Simulation summary

| Formula | Symmetry | System | Method | Remark | Result |
|---|---|---|---|---|---|
| [Zr(C3H6NO3)(OH)3(H2O)] species in an aqueous medium | - | distorted octahedral, singlet, ligand bound by 1 amine N and 1 carboxyl O, protonated at alcohol O; ligand, in any protonation state: L-serinate | ωB97M-V/SMD//B3LYP-D4 with no outer waters | - | HOMO eigenvalue -10.235 eV; energy of the lowest unoccupied molecular orbital (which may be diffuse) 0.674 eV; Gibbs energy of solvation in a continuum solvent -194.3 kJ/mol; electric dipole moment 15.62 D |
| InGaZnO4 in a low-density amorphous state at 4.75 g/cm³ | - | O atom (bonded to 1 In, 1 Ga and 1 Zn; 3.77 Å from the defect) at an O vacancy holding one H (charge -1; as H on metal; the missing O was bonded to 3 In; nearest metals In at 1.7 Å, In at 1.7 Å, In at 2.2 Å, Zn at 3.1 Å and Zn at 3.3 Å) | HSE06 on r2SCAN geometries | such values missed their lab check; a learned potential made the glass; it may ionize in a larger cell; metals trap two of the electrons, and in HSE06 such forms are almost never as stable as charge +1 | ¹⁷O NMR quadrupolar coupling parameter C_Q 6.15 MHz |
| the reaction Mo((CH3)3CN)Cl2* → Mo((CH3)3CN)Cl* + Cl* on Mo(110) | - | - | harmonic transition-state theory on r2SCAN+rVV10//rev-vdW-DF2 | the same calculation in rev-vdW-DF2 missed its lab check on barriers; a bond is so stretched that an adsorbate may be little more than its pieces; no saddle, as the path falls straight to the products | 200 °C forward rate constant, log10(k/s⁻¹) 13.0; 300 °C forward rate constant, log10(k/s⁻¹) 13.0; 400 °C forward rate constant, log10(k/s⁻¹) 13.0 |
| SiO2(101) (α-cristobalite, 4.9 F nm⁻²) | - | surface Si atom (bonded to F and 3 O, and to N of the adsorbate; 1.2 Å below the adsorbate-free surface's top heavy atom) beside intact adsorbed Sn(NMe2)4, coverage 0.61 per nm² | PBEsol ΔSCF on r2SCAN+rVV10 geometries | its lab check passed, but had no case like this | EB(Si 2p3/2) (adsorbate-free surface E_vac = 0, calibrated to one experimental line) 109.08 eV; Si 2p3/2 BE shift from the substrate signal -0.42 eV |
| amorphous SiO2 with one OH group to six Si (modelled as Si36O75H6) | - | reaction Si-OH + CH3OH → Si-OCH3 + H2O of one molecule with one Si-OH bond, at one 1.61 Å bond picked for a low transition state, with the attacked Si bonded to 4 O, and the leaving O to 1 H and 1 Si at an angle of 121° to the bond, with the molecule beside it, before it reacts | r2SCAN+rVV10 | the glass is a bond-switching model | Si–O distance (attacked atom to leaving atom) 1.61 Å; separation between the Si under attack and the incoming molecule's O 3.10 Å; O(molecule)–H(transferred) distance 0.97 Å; internuclear distance r from the migrating H to the leaving-group O 2.60 Å |
| amorphous In-Ga-Zn-O (In:Ga:Zn = 2:3:1) | - | O atom (bonded to 2 In and 1 Ga at 1.86 to 2.14 Å) (the 2nd highest in coupling of 3 such), defect-free, quenched sample 3 | HSE06 on r2SCAN geometries | such values missed their lab check; a learned potential made the glass | ¹⁷O NMR quadrupolar coupling parameter C_Q 4.66 MHz |
| gaseous indium trichloride (InCl3) | - | In atom (bonded to 3 Cl), isolated molecule | all-electron r2SCAN ΔSCF on r2SCAN+rVV10 geometries | its lab check passed, but lacked some of these elements | XPS chemical shift of In 3d5/2 referenced to In bound to 3 C in gaseous In(CH3)3 2.82 eV |
| hafnium diboride (HfB2) | P6/mmm | interstitial F (F_i) diffusion, in the fastest direction, within the (001) plane, under 1 bar of F2, as if the solution stayed dilute and no compound formed | r2SCAN + harmonic transition-state theory | not checked against measurements | common logarithm of the permeability coefficient in atoms per metre per second at 100 °C -43.7; common logarithm of the permeability coefficient in atoms per metre per second at 400 °C -16.2; common logarithm of the permeability coefficient in atoms per metre per second at 800 °C -3.4 |
| Al3Pd2 | P-3m1 | isolated 0.21 nm thick (11-20) slab, 1 atomic layer, 300 K, current along [0001] | r2SCAN meta-GGA | not checked against measurements | width-normalized ballistic conductance 3.70 G₀/nm; area-specific ballistic conductance G_bal/A 1.36 ×10¹⁵ S/m²; area-normalized ballistic conductance relative to bulk 3.12; σ/σ_bulk in the constant relaxation time approximation with τ = τ_bulk 2.95 |
| Ta(CH3)2(NH2)Cl2(ads) → Ta(CH3)(NH2)Cl2(ads) + CH3(ads) on ε-TaN(10-11) (N termination) | - | - | rev-vdW-DF2 | - | TS imaginary mode frequency with a frozen slab (absolute value) 95 1/cm; net adsorbate charge at the transition state from Bader analysis -0.85 e |
| bare Au(111) | - | ordered monolayer of the carboxylic acid C12H24O3 (R-COOH → RCOO* + ½ H2, R = 11-hydroxyundecyl), 4.58 molecules per nm², 1 per cell | rev-vdW-DF2 | this kind of calculation missed its lab check; without the herringbone reconstruction | ML thickness (top atom of uncoated substrate to top atom of film, leaving out H) 14.6 Å |
| amorphous In-Ga-Zn oxide (In:Ga:Zn = 2:1:2) | - | Zn atom (bonded to 3 O; to 4 O without the defect; 1.46 Å from the defect) at an O vacancy (charge 0; the missing O was bonded to 1 In and 3 Zn; nearest metals Zn at 1.5 Å, In at 1.9 Å, Zn at 2.3 Å, Zn at 2.5 Å and Zn at 3.7 Å) | HSE06 on r2SCAN geometries | such values missed their lab check; a learned potential made the glass; the sign means little, as η is near 1 | C_Q(⁶⁷Zn) 19.0 MHz |
| zinc-blende gallium phosphide | F-43m | Rh-for-Ga substitution (Rh_Ga), net spin 2 μB at charge 0 and 3 μB at charge -1, in a metastable form at charge 0 | HISS | this method missed its lab check | acceptor ionization energy (0/−) 0.95 eV; (0/−) charge transition level below the CBM 1.60 eV |
| amorphous In-Ga-Zn-O (In:Ga:Zn = 1:1:2) | - | O vacancy holding one H (charge 0; as H on metal; the missing O was bonded to 1 In and 2 Zn; nearest metals Zn at 1.7 Å, Zn at 2.0 Å, In at 2.3 Å, Zn at 3.0 Å and Zn at 3.1 Å) | LAK on r2SCAN geometries | not checked against measurements; a learned potential made the glass; this form is never the stable one in HSE06 | In, Ga and H hyperfine-induced ESR width (SD of the full spectrum about its centre) 161.0 mT; standard deviation of the complete electron paramagnetic resonance line shape from hyperfine coupling to all indium, gallium and hydrogen nuclei but the single largest contributor 51.7 mT; spin participation number divided by the number of atoms in the cell (N ≈ 160) 0.048 |
| water attack on cluster-modeled Sc2O3 (Sc(OH)F(H2O)-OSc(OH)2(H2O)) with Sc-O bond rupture in aqueous solution | - | 3 further explicit waters, in pure water, hydrolysis | LC-ωPBE-D3(BJ)/SMD//B3LYP-D4 | this method missed its lab check; the metal has fewer neighbors than in many solids, so may react far more easily than its film; the metal may hold too few waters; ωB97M-V's barriers on metals are below measured ones; forms with a further bridge, which can be much lower, were left out | Gibbs energy of activation at 25 °C taken as the largest increase from the reactants or any preceding minimum 38.8 kJ/mol; log10 of the pseudo-first-order Eyring rate constant per bond in s⁻¹ at 25 °C in pure water 6.0 |
| ordered Hf0.5Zr0.5O2 | Pc | S-for-O substitution (S_O), on the O site with 2 Hf + 1 Zr neighbours at a mean 2.11 Å, net spin 1 μB at charge +3 and 0 μB at charge +2, in a metastable form at charge +2 | HISS | one charge is never the lowest (negative U); such values missed their lab check | Franck–Condon energy EFC in final charge state +3, from the ground-state geometry of initial charge state +2 1.27 eV; Huang-Rhys parameter for charge state +3, from the relaxed geometry of charge state +2 34; ħω_eff, charge state q = +3, along the +3/+2 configuration coordinate 32 meV; Franck–Condon energy EFC in final charge state +2, from the ground-state geometry of initial charge state +3 1.84 eV; Huang-Rhys parameter for charge state +2, from the relaxed geometry of charge state +3 49; ħω_eff, charge state q = +2, along the +3/+2 configuration coordinate 34 meV |
| the reaction NiCp(NO)* → Ni(cyclo[CCHCHCHCH])(NO)* + H* on Ni-terminated δ-Ni2Si(100) (axes b < a < c) precovered with 22.9 Ni per nm² | - | 1.05 nm² cell | r2SCAN+rVV10//rev-vdW-DF2 | the same calculation in rev-vdW-DF2 missed its lab check on clean surfaces' barriers; may include the slab's own magnetism; the program warned about an electronic state | activation energy from the adsorbed reactant 0.93 eV; TS energy vs. gas-phase reactant -3.08 eV; TS energy shift, covered minus clean surface, gas-referenced -0.86 eV |
| cubic diamond (carbon) | - | substitutional Na (Na_C), charge -2, spin 1/2, about C3v symmetry, nucleus: C with 3 C at 1.47 Å and 1 Na at 1.86 Å, with the most spin | r2SCAN on HSE06 geometries | - | spin-up minus spin-down electron count in the atom's Voronoi cell 0.587 electrons |
| phosphosilicate glass (P/Si molar ratio 0.125, simulated as Si32P4O74) | - | reaction Si-O + H2S → Si-SH + H-O of one molecule with one Si-O bond, at one 1.62 Å bond picked for a low transition state, with the attacked Si bonded to 4 O, and the leaving O to 2 Si at an angle of 132° to the bond | transition-state theory on r2SCAN+rVV10 | not checked against measurements; the glass is a bond-switching model; no tunnelling or back reaction | log10 of the pre-exponential factor in s⁻¹ at 25 °C, including the zero-point contribution 13.7; log10 rate coefficient (s⁻¹, molecule already at the bond, 400 °C) 2.7; log10 of the reaction rate per bond in s⁻¹ at 400 °C, in equilibrium with the gas at 1 bar -4.0; log10 of the pre-exponential factor in s⁻¹ at 400 °C, including the zero-point contribution 13.0; log10 rate coefficient (s⁻¹, molecule already at the bond, 900 °C) 6.9; log10 of the reaction rate per bond in s⁻¹ at 900 °C, in equilibrium with the gas at 1 bar 0.0 |
| Sr-Si co-doped wurtzite AlN with 8.33% Sr and 8.33% Si on the cation sites | - | stress-free, one quasi-random Al40Sr4Si4N48 cell, lowest unconstrained path found for polarization reversal in 48 formula units | HSE06 on r2SCAN+rVV10 geometries | - | calculated band-gap energy (at the transition state) 3.58 eV |
| trinickel silicide (Ni3Si) | Pm-3m | interstitial Co (Co_i) diffusion | r2SCAN meta-GGA | - | Bader atomic charge of cobalt in the transition-state configuration -0.64 e; Co magnetic moment at the saddle point 1.14 Bohr magnetons; relaxation volume at the saddle point 19.6 Å³; d_min(Co-Ni) at the TS 2.08 Å; d_min(Co-Si) at the TS 2.14 Å |
| sinoite (disilicon dinitride oxide) | - | complex of a B-for-Si substitution and a N-on-O antisite defect (B_Si–N_O), charge 0, spin 1, about C1 symmetry | HSE06 hybrid DFT | such values missed their lab check; not corrected for spin contamination | electron spin dipole-dipole part of the fine-structure parameter D 42468 MHz; magnitude of the zero-field splitting parameter E (spin-spin contribution only) 165 MHz |
| single Co atom adsorbed on Cu(100) at a biaxial strain of −3% | - | - | transition-state theory on r2SCAN+rVV10 | not checked against measurements; the prefactor is assumed, and may be tenfold off | Γex per path for adatom exchange with a surface atom at 25 °C 6.5e-08 s⁻¹; Γex per path for adatom exchange with a surface atom at 100 °C 0.00060 s⁻¹; Γex per path for adatom exchange with a surface atom at 250 °C 20 s⁻¹; Γex per path for adatom exchange with a surface atom at 400 °C 6400 s⁻¹ |
| otherwise H-covered Si0.25Ge0.75(001)-2×1 | - | band of the rock of GeH3 bonded to Si (mixed with the motion of the slab's own bonds; 4 modes per cell) at the reacting site after the step Ge2H6(g) → GeH3* + GeH3* (at the two atoms of one dimer (bare Si and bare Si)), 2.5 nm² cell | rev-vdW-DF2 | not checked against measurements; the product may have lower forms | per-cell infrared absorption intensity for light polarized normal to the surface 0.8 km/mol |
| HfF4(-111) | - | reaction Hf* + 4 F* + 3 HCl(g) → Hf vacancy + HfFCl3(g) + 3 HF(g) at a top Hf atom (originally bonded to 6 F), 1.78 nm² cell | ωB97M-V//r2SCAN+rVV10 | r2SCAN+rVV10 missed its lab check on which materials etch | overall reaction energy, normalised to the number of atoms removed 3.51 eV |
| silicon-I | - | interstitial Si (Si_i), net spin 0 μB at charge +2 and 1 μB at charge +1 | DD-r2SCAN | one charge is never the lowest (negative U); from an extrapolated curve; such values missed their lab check | Franck–Condon energy EFC in final charge state +1, from the ground-state geometry of initial charge state +2 0.24 eV; Huang-Rhys parameter for charge state +1, from the relaxed geometry of charge state +2 13 |
| transfer of one hydrogen atom from H2O* to the surface, leaving OH*, on Ru(10-15) initially covered with 1.8 Cp rings/nm² | - | 1.69 nm² cell | RPBE//rev-vdW-DF2 | the clean surface's cell may differ in width | TS energy shift, covered minus clean surface, gas-referenced 0.25 eV |
| amorphous In-Ga-Zn oxide (In:Ga:Zn = 1:4:1) | - | O atom (bonded to 3 Ga; 3.66 Å from the defect) at an O vacancy (charge 0; the missing O was bonded to 2 Ga and 1 Zn; nearest metals Ga at 1.5 Å, Ga at 1.6 Å, Zn at 2.7 Å, Ga at 3.0 Å and Ga at 3.5 Å) | r2SCAN meta-GGA | such values missed their lab check; a learned potential made the glass | ¹⁷O NMR quadrupolar coupling parameter C_Q 4.78 MHz; electric field gradient asymmetry parameter 0.49 |
| atomic I adsorbate on the Si termination of Mo3Si(110) after preadsorption of F to an areal density of 14.8 atoms/nm² | - | 1.35 nm² cell | RPBE//rev-vdW-DF2 | the same calculation in rev-vdW-DF2 missed its lab check on clean surfaces; the surface itself rearranges; the layer has a lower arrangement that the search missed; may include a further rebuilding of the surface | Ead (negative = bound) -1.22 eV |
| gaseous P(vinyl) | - | name: vinylphosphorus | G0W0@ωB97X-D3(BJ)//ωB97X-D3(BJ) | - | IE of occupied level 7, numbered from the top with degenerate levels merged 19.7 eV |
| SiH3N(CH3)2 on the CO-modified CoSi2(111) slab (silicon termination, initial CO surface density 3.6 per nm²) | - | 1.12 nm² cell | rev-vdW-DF2 | - | q_ads (Bader) 0.00 e; ΔΦ (after minus before adsorption) -0.99 eV; ω_max of the adsorbate (harmonic) 3026 1/cm |
| nonpolar Pbcn phase of Hf0.5Zr0.5O2 with 3.12% cation-site Y and 1.56% anion-site F substitution | - | stress-free, one quasi-random Zr16Hf15YO63F cell | r2SCAN meta-GGA | not checked against measurements | minimum pseudocubic lattice parameter 4.962 Å; bpc (apc ≤ bpc ≤ cpc) 5.236 Å; largest pseudocubic lattice parameter 5.731 Å |